Computed values

BeZnSe2 (Pna21) was studied in r2SCAN meta-GGA, where its frequency of the lowest Γ-point optical mode (negative values denote imaginary frequencies) equals 69.92 cm-1, its direction-averaged optical dielectric constant equals 5.961 and its static refractive index n(0) averaged over directions equals 2.442.
Within DFT-LDA, In4GaP5 (I-4) (remark: without LO-TO splitting) is found to have a maximum zone-center phonon frequency (no LO-TO splitting) of 361 cm-1.
Within r2SCAN meta-GGA, V₃FeO₆ (vanadium iron oxide) (R3) is found to have an E_f of -2.37 eV atom⁻¹.
Within CHGNet 0.3.0 (machine-learned potential), wurtzite zinc oxide (P6₃mc) (+1.8% shear strain between [1-100] and [11-20]) is found to have a strain energy per atom of 0.391 meV atom⁻¹ and a shearing stress of 0.583 GPa.
Within revTPSS, BaRuIrGe₂ (barium ruthenium iridium germanide) (I4̄m2) is found to have an E_f of -0.56 eV atom⁻¹.
Within HSE06 hybrid DFT, Sc2InAlN4 (R-3m) (+0.75% biaxial strain in the (0001) plane) is found to have a calculated band gap of 2.54 eV.
YScPtPd (F-43m) was studied in DFT (PBEsol) (remark: without LO-TO splitting), where its maximum zone-center phonon frequency (no LO-TO splitting) equals 211 cm-1.
Pt4SiGe3 (Cm) was studied in DFT (PBEsol), where its volume equals 16.8 Å^3/atom.